DFT results

substitutional Cu at an Al site of the coincidence interface joining Al-terminated θ-phase CuAl$_{2}$(001) to Ta-terminated WC-structured TaN(0001), one antisite atom per 1.08 nm², matched at 3:15 surface cells, rotated by 15°, TaN strained by 0.1% and -3.7% by DFT-PBEsol (remark: not checked against measurements; an idealized interface, with no sites tried inside the TaN) => lowest segregation energy, referenced to a substitutional site in bulk CuAl$_{2}$ (negative values favour segregation) -0.46 eV
Mg substituting for Al at the Σ5 (310)[001] symmetric tilt grain boundary in θ-CuAl2, substituting for Al 2.3 Å from the boundary plane, one solute atom per 0.91 nm² by DFT-r2SCAN (remark: not checked against measurements) => solute segregation energy, referenced to a substitutional site in bulk CuAl$_{2}$ (negative values favour segregation) 0.06 eV